{"compound": "ordered In₀.₇₅Ga₀.₂₅Se₀.₇₅S₀.₂₅", "space_group": "R3m", "system": "at p = 1 GPa", "method": "rVV10", "lowest optical phonon frequency at Γ (imaginary shown as negative) [cm^-1]": 22.44}
{"compound": "Al₃Au₂Ba", "space_group": "P6/mmm", "method": "DFT (LDA)", "average volume per atom [Å³/atom]": 20.1}
{"compound": "PdCs₂S₂", "space_group": "Immm", "method": "hybrid DFT (HSE06)", "computed band gap [eV]": 2.25}
{"compound": "ordered Zr₀.₅Ti₀.₅S₂Br₂", "space_group": "C2", "method": "HSE12s+SOC", "remark": "doubtful: it includes the strain energy of another functional's geometry", "ΔH_mix relative to ZrS₂Br₂ (C2/m) and TiS₂Br₂ (C2/m) [meV atom⁻¹]": 3.993}
{"compound": "EuScZn4", "space_group": "Pmmm", "method": "PET-OMat-S (machine-learned potential)", "E_form [eV atom⁻¹]": -0.30}
{"compound": "Pb4SSe2Te", "space_group": "R3m", "system": "+3% biaxial strain in the (11-20) plane", "method": "DFT-PBEsol", "computed min. direct gap [eV]": 0.631}
{"compound": "GaIr₂Sc", "space_group": "Fm3̄m", "method": "SCAN+rVV10", "mean density of states in a window of roughly ±0.2 eV centred on EF [states/eV per atom]": 0.078}
{"compound": "Ca2AuZn3", "space_group": "R-3m", "method": "DFT (r2SCAN)", "computed band gap [eV]": 0.00}
{"compound": "Ga₂MgSiN₄", "space_group": "I4̄2m", "system": "(001) in-plane biaxial strain of -3%", "method": "r2SCAN0", "computed band gap [eV]": 5.54}
{"compound": "AlVNb₆", "space_group": "Cmmm", "method": "TM", "average volume per atom [Å³/atom]": 17.0}
{"compound": "Cs4I3F", "space_group": "Pm-3m", "method": "PBE0", "remark": "doubtful: it includes the strain energy of another functional's geometry", "ΔH_mix relative to CsF (Fm3̄m) and CsI (Fm3̄m) [meV atom⁻¹]": 126.6}
{"compound": "Cu₄ScY₃", "space_group": "P4/mmm", "method": "DFT-PBEsol", "incompressibility [GPa]": 82}